DFT results

Formula  Symmetry  Method  Energy relative to the P4mm structure [meV/atom]
strontium titanium oxide  Amm2  SevenNet-l3i5+D3(BJ) (machine-learned potential)  -0.01